Calculated properties

In$_{4}$AsSb$_{3}$ (Amm2, No. 38); SevenNet-l3i5 (machine-learned potential); V/N: 34.8 Å3/atom
calcium diazenide(100) (I4/mmm, No. 139), 10.6 Å film; MACE-MPA-0 (machine-learned potential); surface energy per unit area: 0.43 J/m^2
Cd2PCl (P3m1), (11-20) surface, 8.6 Å film; DFT-PBE; ionization energy: 5.19 eV
Li$_{2}$AgSn (F$\bar{4}$3m, No. 216), Pd dopant on an Ag site, 1 in 8; DFT-r2SCAN; substitutional energy: -0.78 eV
TaNb3N4 (Imm2), neutral Nb vacancy (site 1 of 2), 32-atom cell, from the pure elements; PET-OMAD-S (machine-learned potential); energy of formation: 1.51 eV
ScInN$_{2}$(11$\bar{2}$0) (R$\bar{3}$m, No. 166), 8.2 Å film; DFT-PBE; work function: 4.02 eV
GeSi$_{2}$N$_{4}$ (Imma, No. 74), C dopant on a N site (next to 1 Ge and 3 Si), 1 in 16; SevenNet-l3i5 (machine-learned potential); substitutional energy: 2.81 eV
Sn$_{4}$As$_{3}$P (Pm$\bar{3}$m, No. 221); DFT-PBE; crystal density: 6.356 g/cm3; mean nearest-neighbour distance: 2.879 Å; a-axis lattice constant: 5.758 Å; average bond length from P to its 6 closest atoms: 2.879 Å; average bond length from As to its 6 closest atoms: 2.879 Å
Al$_{4}$GaAs$_{5}$ (Cm, No. 8); GFN1-xTB (tight binding); V/N: 22.1 Å3/atom
SnGeSSe(11$\bar{2}$0) (R3m, No. 160), 4.0 Å film; DFT (LDA); ionization energy: 5.03 eV
wurtzite indium nitride(11$\bar{2}$0) (P6$_{3}$mc, No. 186), 7.1 Å film; HSE06+D3(BJ); ionization energy: 5.98 eV
TiMo$_{2}$VTe$_{8}$ (Pm, No. 6), nanosheet, 2 layers; PBE+D3(BJ); near-Fermi-level density of states (DOS, window half-width ≈ 0.2 eV): 0.515 states/eV per atom